{"formula": "NaCd2InS4", "sg": "#166", "xc": "r²SCAN+rVV10", "volume per atom [A^3/atom]": 22.8}